Calculated properties

Compound; Symmetry; System; Functional; Remark; Result
SiBr2* → SiBr* + Br* on the Si-terminated tetragonal WSi2(112) surface; -; -; optB88-vdW//rev-vdW-DF2; not checked against measurements; reaction energy for separately adsorbed reactants and products -0.29 eV
F-covered Si(001)-2×1; -; "reaction H2(g) + F* → H* + HF(g) (exchange with a surface group; the two bonds swap partners) at a surface Si atom, surface supercell of 2.36 nm²"; transition-state theory on HSE06-D3(BJ)//r2SCAN+rVV10; not checked against measurements; "log10(rate/s⁻¹) per free site from the gas at 1 Torr, 400 °C -10.9; log10(rate/s⁻¹) per free site from the gas at 1 Torr, 600 °C -7.4; log10(rate/s⁻¹) per free site from the gas at 1 Torr, 800 °C -5.3; log10(rate/s⁻¹) per free site from the gas at 1 Torr, 1000 °C -3.7"
cuprite (Cu2O); -; nearest-neighbor N_O–H_i pair, charge state 0; r2SCAN; -; "mean Bader charge per atom for 2 Cu atoms lying 1.9 Å from the defect center 0.48 e; Bader effective charge of an individual Cu atom at a distance of 2.1 Å from the defect center 0.51 e; Bader effective charge of an individual Cu atom at a distance of 2.3 Å from the defect center 0.53 e; Bader effective charge of an individual Cu atom at a distance of 2.8 Å from the defect center 0.55 e; Bader effective charge of an individual O atom at a distance of 2.9 Å from the defect center -1.10 e; mean Bader charge per atom for 2 Cu atoms lying 3.0 Å from the defect center 0.56 e"
Al12Mo; Im-3; -; rev-vdW-DF2; -; "highest phonon wavenumber, LO-TO splitting not included 356 cm-1; zero-point vibrational energy (ZPVE) 0.041 eV atom⁻¹; molar vibrational entropy at 298 K (per mole of formula units) 338.6 J/(mol K)"
amorphous In-Ga-Zn-O (In:Ga:Zn = 4:2:3); -; "O atom (bonded to 2 In and 1 Ga; 3.80 Å from the defect) at an O vacancy (charge 0; the missing O was bonded to 3 In and 1 Zn; nearest metals In at 1.7 Å, In at 2.1 Å, Zn at 2.4 Å, In at 2.7 Å and Zn at 3.1 Å)"; LAK on r2SCAN geometries; "such values missed their lab check; a learned potential made the glass; it may ionize in a larger cell"; ¹⁷O quadrupolar coupling constant C_Q 4.77 MHz
bare Mo(110); -; "reaction SiMe2(NMe2)2 → C6H17N2Si* + H* (by C-H scission; SiMe2(NMe2)2 = bis(dimethylamino)dimethylsilane), 1.12 nm² cell"; r2SCAN+rVV10; this method missed its lab check on barriers; ETS relative to the separated reactants -1.53 eV
amorphous SiO2 surface with 4.1 OH groups per nm²; -; "band of the Si-O stretch of O bonded to Mo and Si (mixed with the symmetric Mo-O stretch of O bonded to Mo and Si; one mode per cell) at the reacting site after the step O-H* + O-MoCl4* → (O)2MoCl3* + HCl (earlier: MoCl5 binds at O-H and loses Cl as HCl), simulation cell of 1.5 nm²"; PBEsol; "not checked against measurements; one small patch, and a learned potential made the glass; the product may have lower forms"; out-of-plane IR intensity per cell 470 km/mol
AlRe2; I4/mmm; 0.2 at.% Re-rich; PBEsol + transition-state theory with r2SCAN vibrations; "the same calculation in r2SCAN missed its lab check on diffusion in compounds; a lower path may exist"; "local Arrhenius slope −kB ∂ln D/∂(1/T) at 300 °C for net-transport, non-tracer D of Re along c 6.51 eV; log10 of the mass-transport (non-tracer) diffusion coefficient of Re along the c axis in cm²/s at 100 °C -88.4; log10 of the mass-transport (non-tracer) diffusion coefficient of Re along the c axis in cm²/s at 300 °C -58.0; log10 of the mass-transport (non-tracer) diffusion coefficient of Re along the c axis in cm²/s at 400 °C -49.4"
titanium–lanthanum neutral-atom pair in isolation; -; lowest-lying state found, classical elastic scattering, repulsive part of the interaction, vs. relative kinetic energy; scalar-relativistic MP2; "not checked against measurements; less sure, as one determinant describes the pair poorly; far from CCSD(T), as second order isn't enough"; "σMT(E = 100 eV) 4.50 Å²; σMT(E = 300 eV) 2.80 Å²; σMT(E = 1000 eV) 1.47 Å²; σMT(E = 3000 eV) 0.765 Å²"
Lu/Nb co-substituted Pca2₁ Hf0.5Zr0.5O2 (Lu on 12.5% of cation sites, Nb on 12.5% of cation sites); -; cell relaxed to zero stress, single Hf12Zr12Lu4Nb4O64 SQS, all units switched together via the tetragonal structure; r2SCAN+rVV10; -; "mean displacement of the anion sublattice relative to the cation sublattice 0.575 angstrom; effective anion charge averaged over the switching path -1.98 e"
reaction Rh(CO)(NO)(g) + e⁻ → Rh(CO)⁻(g) + NO(g); -; -; PBE0-D3(BJ)//ωB97X-D3(BJ); not checked against measurements; Eth (thermochemical, 0 K) 1.12 eV
O2* cracking to 2 atomic O* on an Al3Sc(111) slab with an Al/Sc mixed termination; -; -; optB88-vdW//rev-vdW-DF2; not checked against measurements; reaction energy for separately adsorbed reactants and products -5.66 eV
diffusion of the Ni vacancy along the Σ5 (310)[001] symmetric tilt grain boundary in CsCl-type NiAl; -; -; r2SCAN; not checked against measurements; "diffusion barrier along [001] 1.31 eV; diffusion barrier along [1-30] 2.36 eV; excess migration barrier over bulk for the easiest direction -1.48 eV; migration barrier in the easiest direction minus the bulk's, plus the segregation energy -1.55 eV"
gas-phase reaction IrF5 + SiH4 → IrHF4 + SiH3F; -; -; ωB97M(2)//PBE0-D3(BJ); "not checked against measurements; the reactants first form a complex; oxidative addition wasn't searched"; one-step enthalpic barrier at 298 K, measured from the isolated reactants -103.0 kJ mol⁻¹
the gas-phase dissociation IrCp(NCMe) → Ir(NCMe) + Cp; -; NCMe: acetonitrile; B2GP-PLYP-D3(BJ)//ωB97X-D3(BJ); not checked against measurements; 0 K bond dissociation energy 3.64 eV
thermal ALD of CuAl2 on Al-terminated θ-CuAl2(001) from Cu(hfac)2, then AlI3, then H2; -; doses: 10 Pa for 2 s then 100 Pa for 10 s then 100 Pa for 10 s, with 5 s purges, hfac: hexafluoroacetylacetonate; a mean-field microkinetic model on r2SCAN+rVV10//rev-vdW-DF2 (worse than guessing on published processes); "this model missed its lab check; the precursor already loosens a ligand as it lands; the model has no sink for the precursor's carbon, so any that stays limits growth; saturation is unsure, as dense layers rebuild the surface; no growth of CuAl2, with solid Al2O3 favoured; that may be false, as this functional puts deposition too far uphill"; "net growth per cycle (GPC) of Al at 100 °C 0.00 atoms/nm²; net growth per cycle (GPC) of Cu at 100 °C 0.00 atoms/nm²; net growth per cycle (GPC) of Al at 300 °C 0.00 atoms/nm²; net growth per cycle (GPC) of Cu at 300 °C 0.00 atoms/nm²; net growth per cycle (GPC) of Al at 400 °C 0.00 atoms/nm²; net growth per cycle (GPC) of Cu at 400 °C 0.00 atoms/nm²"
single Sb atom on freestanding monolayer 1H-MoTe2 with an O_Te substitutional defect in the upper face; -; binding site reached from above, in-plane periodic sheet, 63 atoms per cell excluding the adatom; r2SCAN+rVV10; -; "HOMO energy relative to the vacuum level on the atom's side -5.14 eV; LUMO energy relative to the vacuum level on the atom's side -4.03 eV"
interstitial H in amorphous In-Ga-Zn-O with an In:Ga:Zn atomic ratio of 1:4:1; -; -; r2SCAN; "a learned potential made the glass; not checked against measurements; leaves out levels buried in the valence band; some of its traps are shallow in r2SCAN, and may ionise in a larger cell"; standard deviation over sites of the filled Kohn-Sham defect level (charge -1, as a hydroxyl beside two trapped electrons) 0.32 eV
adsorbate-free W (110) facet; -; "surface W atom (bonded to 10 W, and to Hf of the adsorbate; 0.1 Å below the adsorbate-free surface's top heavy atom) beside intact adsorbed Hf(OMe)4, coverage 0.88 × 10¹⁴ cm⁻²"; PBEsol ΔSCF on r2SCAN+rVV10 geometries; its lab check passed, but had no case like this; "binding energy Eb of the tungsten 4f7/2 level with respect to the Fermi energy after calibration to one experimental line 30.81 eV; W 4f7/2 binding energy shift relative to the substrate peak -0.58 eV"
NiCl2 in its bulk form; R-3m; etch reaction NiCl2(s) + CH3OH(g) → NiCl(OCH3)(g) + HCl(g); RPBE//r2SCAN+rVV10; only r2SCAN+rVV10 has a lab check's verdict; net reaction energy per atom removed 1.40 eV
selenium–zirconium neutral-atom pair in isolation; -; spin-polarized (unrestricted), lowest state found; scalar-relativistic r2SCAN; -; S² expectation value at an internuclear distance of 2.2 Å 2.02
bare, unpassivated (001) surface of the C54 polymorph of TiSi2; -; "surface Ti atom (bonded to 8 Si, and to P of the adsorbate; level with the adsorbate-free surface's top heavy atom) beside intact adsorbed PH3, coverage 0.64 × 10¹⁴ cm⁻²"; r2SCAN+rVV10; "the thin slab distorts; the surface is metastable, as it has a lower form; at best metastable, as a reacted form is lower"; "minimum bond distance r_min(Ti–Si) 2.54 angstrom; maximum bond distance r_max(Ti–Si) 2.88 angstrom; surface–adsorbate Ti–P bond length 2.58 angstrom"
anatase TiO2; I41/amd; Ir on Ti's site, with the pure elements as reservoirs; HSE06; "a hybrid suits this metal reservoir poorly; not checked against measurements"; "formation energy for EF in the middle of the band gap 8.31 eV; q minimizing the formation energy E_f(q) at EF = Eg/2 above the VBM 1 e; formation energy at the VBM for charge state +4 3.54 eV; formation energy at the VBM for charge state +3 4.04 eV; formation energy at the VBM for charge state +2 4.81 eV; formation energy at the VBM for charge state +1 6.47 eV"
Co(tmeda) adsorbed on Al/Co-terminated CoAl(110); -; tmeda: tetramethylethylenediamine; optB88-vdW//rev-vdW-DF2; the same calculation in rev-vdW-DF2 missed its lab check; formation energy taking Co(s), CH4(g), NH3(g) and H2(g) as the reference states 4.30 eV